Computed values

KNaH4N2 [Pm, monoclinic] | r²SCAN | average distance between K and its 11 nearest neighbours: 2.814 Å | average distance between Na and its 11 nearest neighbours: 2.813 Å